Computed values

Compound  System  Functional  Remark  Harmonic wavenumber of the band's lowest mode [cm-1]  Harmonic wavenumber of the band's highest mode [cm-1]
a-SiO<sub>2</sub> with 4.1 surface OH sites per nm²  band of the O-H stretch of hydrogen-bonded OH bonded to Si (2 modes per cell) at the reacting site before the step O-H* + O-MoOCl3* → (O)2MoOCl2* + HCl (earlier: MoOCl4 binds at O-H and loses Cl as HCl), cell covering 1.5 square nanometres  r²SCAN+rVV10  such values missed their lab check in r2SCAN+rVV10; one small patch, and a learned potential made the glass  3607  3612
(-111) facet of monoclinic HfO<sub>2</sub> hydroxylated to 2.3 terminal and 2.3 bridging OH sites per nm²  band of the Hf-F stretch of F bonded to Hf and W (mixed with the symmetric Hf-O stretch of OH bonded to two Hf; the higher in wavenumber of 2 such; 2 modes per cell) at the reacting site after the step O-H* + WF6 → O-WF5* + HF, cell covering 1.3 square nanometres  r²SCAN+rVV10  such values missed their lab check in r2SCAN+rVV10; other bonds also changed, which the equation doesn't show; the product may have lower forms; less sure, as it couples to atoms that were held  487  499
hydroxylated α-Al2O3(0001), with 15.3 bridging OH per nm²  band of the antisymmetric C-H stretch of CH3 bonded to Si (4 modes per cell) at the reacting site before the step O-H* + O-SiMe2(NMe2)* → (O)2SiMe2* + HNMe2 (earlier: SiMe2(NMe2)2 binds at O-H and loses NMe2 as HNMe2), 1.4 nm² cell  r²SCAN+rVV10  such values missed their lab check in r2SCAN+rVV10  3071  3110